DFT results

Task: estimate the ωB97M-V/SMD//B3LYP-D4 result for the third transition state in the aqueous cleavage of the In-O bond of In(OH)2(H2O)-OZn(OH)(H2O)2 (a cluster model of an oxide of In, Ga, Zn or Sn, such as IGZO or ITO) by HF with H3O⁺ (3 further explicit waters, etchant at 1 mol/L, its parts already together, a path on which the metal first binds the new group; at this point: In-O breaks).
Answer: In-O Wiberg bond order (bond to the leaving group) 0.06, intrinsic atomic orbital charge on the central In 1.62 e and intrinsic atomic orbital charge on the leaving O -0.82 e

Q: What does DD-PBE0 give for a single water molecule incorporated molecularly or as two hydroxyl groups in amorphous indium gallium zinc oxide (In:Ga:Zn = 4:2:3) (at a site beside a void where it rests at charge 0 as two hydroxyls, with O bonded to Zn at 2.02 Å, In at 2.18 Å, In at 2.43 Å, and O bonded to Zn at 2.01 Å, Zn at 2.07 Å, In at 2.42 Å, Fermi level at the conduction band minimum, against water vapour) (remark: a learned potential made the glass; not checked against measurements, and a related check on crystals missed; without dispersion; one site in one model)?
A: The formation energy (charge 0) is -0.55 eV.

Task: estimate the LAK on r2SCAN geometries result for a Ga atom (bonded to 4 O; 3.77 Å from the defect) at an O vacancy holding one H (charge -1; as H on metal; the missing O was bonded to 3 Ga; nearest metals Ga at 1.1 Å, Ga at 1.6 Å, Ga at 2.5 Å, Ga at 3.1 Å and Ga at 3.4 Å) in amorphous Ga2O3 (remark: such values missed their lab check; a learned potential made the glass; metals trap two of the electrons, and in HSE06 such forms are almost never as stable as charge +1).
Answer: quadrupole coupling C_Q of ⁷¹Ga -16.9 MHz

Task: estimate the rev-vdW-DF2 result for the band of the antisymmetric Hf-Cl stretch of Cl bonded to Hf (one mode per cell) at the reacting site after the step O-H* + HfCl4 → O-HfCl3* + HCl on hydroxylated α-Al2O3(0001), with 15.3 bridging OH per nm² (1.4 nm² cell) (remark: such values missed their lab check in r2SCAN+rVV10; the product may have lower forms; less sure, as it couples to atoms that were held).
Answer: harmonic wavenumber 300 cm-1

Q: What does CCSD(T)//ωB97X-D3(BJ) give for the gas-phase dissociative electron attachment e⁻ + SiF(NHMe) → Si(NHMe) + F⁻ (remark: not checked against measurements)?
A: The thermochemical threshold energy at 0 K is 2.97 eV.

Q: What does scalar-relativistic CCSD(T) give for an isolated pair of neutral Nb and La atoms (lowest electronic state found, classical scattering by the repulsive part of the potential, by centre-of-mass energy) (remark: not checked against measurements; less sure, as one determinant describes the pair poorly)?
A: The momentum-transfer cross section (at 100 eV) is 5.42 Å², the momentum-transfer cross section (at 300 eV) is 3.52 Å², the momentum-transfer cross section (at 1000 eV) is 1.94 Å² and the momentum-transfer cross section (at 3000 eV) is 1.05 Å².

Task: estimate the ωB97M-V//ωB97X-D3(BJ) result for the gas-phase dissociation Ge(OEt)4⁻ → Ge(OEt)3⁻ + OEt (remark: not checked against measurements; a structure keeps a stray imaginary mode; the ion is at best metastable).
Answer: dissociation energy at 0 K 1.16 eV

Q: What does ωB97M-V//ωB97X-D3(BJ) give for the gas-phase electron-impact dissociative ionization BiI + e⁻ → I⁺ + Bi + 2e⁻ (remark: not checked against measurements)?
A: The thermochemical threshold energy at 0 K is 12.39 eV.

Q: What does HSE06-D3(BJ)//r2SCAN+rVV10 give for the reaction HfCl4 → HfCl3* + Cl* on a-HfO$_{2}$ slab with 6.7 surface OH per nm² (supercell area of 1.19 nm²) (remark: not checked against measurements; one patch of a glass that a learned potential made)?
A: The reaction energy (from the separated reactants to the adsorbed products) is -2.81 eV.

Task: estimate the HSE result for low-density amorphous InGaZnO$_{4}$ (5.53 g/cm³) with one O atom replaced by Cl (site: O, original coordination: 2 Ga (1.81, 1.90 Å) + 1 In (2.14 Å), Fermi level: CBM, reference states: ½Cl$_{2}$ and ½O$_{2}$) (remark: a learned potential made the glass; not checked against measurements; one site in one model).
Answer: formation energy (charge +1) 1.63 eV

Task: estimate the r2SCAN+rVV10//rev-vdW-DF2 result for the reaction Ru(Cp)* → Ru* + (Cp)* on Ru(0001) (remark: the same calculation in rev-vdW-DF2 missed its lab check; DFT didn't follow the whole path).
Answer: activation barrier from the adsorbed reactant 0.92 eV

Q: What does HSE06 at r2SCAN's lattice give for the zirconium-nitrogen pair ($\mathrm{Zr_{Si}}$–$\mathrm{N_{O}}$) in quartz (silicon(IV) oxide) in P3$_{2}$21 (charge +1, C1 symmetry, atom: the defect's N, with 1 O, 1 Si and 1 Zr as neighbours) (remark: the structure may be metastable in r2SCAN)?
A: The single-atom (Einstein) wavenumber (stiffest axis, with all other atoms held) is 927 cm-1.